- CaY2Al [Immm]: r²SCAN interband ε2 (0.5 eV) 58, interband ε2 (0.75 eV) 42, interband ε2 (1 eV) 31, interband ε2 (1.25 eV) 20, interband ε2 (1.5 eV) 17, interband ε2 (2 eV) 15
- CuZn2Ga6 [R3]: r²SCAN theoretical band gap 0.00 eV
- C8H5F3OS [P21/c]: r2SCAN+rVV10 quadrupole coupling size (S) 30.1 MHz, highest NQR line (S) 16.9 MHz
- spinel CdIn2S4: r²SCAN electron density of states mass 0.14 m_e, effective density of conduction states at 300 K 1.4e+18 per cm³, distance to the next conduction band 0.51 eV, hole mass 1.5 m_e, hole density of states mass 8.9 m_e, effective density of valence states at 300 K 6.7e+20 per cm³ [experiment: hole mass 0.3 m_e]
- CaLaAgZn [F-43m]: r²SCAN mean Bader basin volume (Ca) 15.2 Å³, mean Bader basin volume (La) 25.6 Å³, mean Bader basin volume (Ag) 32.9 Å³, mean Bader basin volume (Zn) 30.0 Å³
- CaPtInGa [Cmc21]: r²SCAN mean Bader charge (Ca) 1.39 e, mean Bader charge (Pt) -1.58 e, mean Bader charge (In) 0.12 e, mean Bader charge (Ga) 0.06 e
- Y7ScO12 [C2/c]: GW (G0W0@r2SCAN) theoretical least direct gap 6.11 eV, quasiparticle weight at valence top 0.77, quasiparticle weight at conduction bottom 0.84, theoretical band gap with spin-orbit coupling 6.10 eV, theoretical least direct gap with spin-orbit coupling 6.10 eV
- Ba2(CO3)F2 [Pbcn]: r²SCAN mean Bader charge (Ba) 1.70 e, mean Bader charge (C) 2.33 e, mean Bader charge (O) -1.34 e, mean Bader charge (F) -0.85 e
- Sr2CuAuAs2 [P-6m2]: r²SCAN interband ε2 (0.5 eV) 8.1, interband ε2 (0.75 eV) 6.6, interband ε2 (1 eV) 4.4, interband ε2 (1.25 eV) 5.2, interband ε2 (1.5 eV) 5.3, interband ε2 (2 eV) 7.4
- Ag2AlSbSe4 [P1]: r2SCAN+rVV10 energy of formation -0.39 eV per atom
- Ba3Ag2Zn3 [Cmcm]: r²SCAN states at the Fermi level 0.76 per eV per atom
- C5H5CuN3O6 [C2/c]: r2SCAN+rVV10 field gradient Vzz (Cu) -14.0 ×10²¹ V/m², field gradient's asymmetry (Cu) 0.39, quadrupole coupling size (Cu) 74.7 MHz, highest NQR line (Cu) 38.3 MHz
- InRhPuO6 [P-31c]: r²SCAN electron mass (in the ab plane) 34 m_e
- PdAu4In [C2/m]: r²SCAN electrons per atom (filled shells, Pd 4d) 9.4, band centre from the Fermi level (filled shells, Pd 4d) -2.53 eV, electrons per atom (filled shells, Au 5d) 9.7, band centre from the Fermi level (filled shells, Au 5d) -4.61 eV, electrons per atom (filled shells, In 5s) 1.3, band centre from the Fermi level (filled shells, In 5s) -6.25 eV
- C13H11BrF3NO4 [P-1]: r2SCAN+rVV10 volume 10.4 Å³ per atom
- Y5Zn2Ga [I4/mcm]: r²SCAN nearest neighbours (Zn–Zn) 2.50 Å, nearest neighbours (Y–Zn) 2.96 Å, nearest neighbours (Y–Ga) 3.13 Å